First-principles data

Within HSE06, CsNaLiSb [R3m] is found to have a volume per atom of 38.4 A^3/atom.

Within SG4, BaMg2Cu2 [I4/mmm] (-1.5% axial strain in the [001] direction) is found to have a calculated band gap of 0.00 eV.

Within LDA, XeF2 [I4/mmm] (at 6 GPa) is found to have a calculated Eg (direct) of 1.764 eV.

Ru5Ge [P2/m] was studied in LAK, where its density of electronic states g(E) within roughly 0.4 eV on either side of the Fermi level equals 1.007 states/eV per atom.

YLuCuO2 [I4mm] was studied in PBEsol, where its bulk modulus B0 equals 85 GPa.

Cd5STe4 [I-4] (+2.25% shear strain between [001] and [110]) was studied in PBEsol, where its lowest optical-branch frequency at the BZ center (negative for an imaginary mode) equals 40.54 cm⁻¹.

Within TPSS, TiGeSi [Imm2] is found to have a ΔHf of -0.39 eV atom⁻¹.

Within GAM, BaRaSe2 [Pmmn] ((2,2) superlattice) is found to have an average high-frequency dielectric constant of 4.913 and a n∞ (orientational average) of 2.217.

MgPd2Cu [Fm-3m] was studied in HSE06, where its calculated band gap equals 0.00 eV.

TlCdRhBr6 [P312] was studied in SCAN, where its calculated Eg (direct) equals 2.010 eV.

Within PBEsol, BaAuH3 [R3m] is found to have a hole eff. mass (directional harmonic avg.) of 1.249 m_0, a Hill-averaged shear modulus GH of 14.51 GPa, a Young's modulus (Voigt–Reuss–Hill average) of 37.58 GPa, an elastic stiffness coefficient c11 of 66.63 GPa and an elastic stiffness coefficient c12 of 27.75 GPa.

Within r2SCAN-L, MgLa2HfO6 [R-3] is found to have a volume per atom of 13.0 A^3/atom.

Rb2PdF2Cl2 [Pmm2] was studied in PET-MAD-S 1.6 (machine-learned potential), where its Hill-averaged shear modulus GH equals 11.04 GPa, its Young's modulus (Voigt–Reuss–Hill average) equals 28.02 GPa, its ν (Hill average) equals 0.269, its polycrystalline longitudinal sound velocity equals 3.108 km s⁻¹, its speed of sound (shear waves, polycrystal) equals 1.748 km s⁻¹ and its θD from elastic constants equals 197.1 K.

Sn4GeS5 [R-3m] was studied in r2SCAN (remark: without LO-TO splitting), where its highest optical phonon frequency at Γ equals 234 cm⁻¹.

Within HSE06, Al3P2As [P3m1] (P = 2 GPa) is found to have a calculated band gap of 2.00 eV.

RbLi2YCl6 [R-3] was studied in PBEsol, where its lowest optical-branch frequency at the BZ center (negative for an imaginary mode) equals 47.64 cm⁻¹, its average high-frequency dielectric constant equals 2.575, its n∞ (orientational average) equals 1.605 and its linear birefringence (e-ray index minus o-ray index) equals -0.103.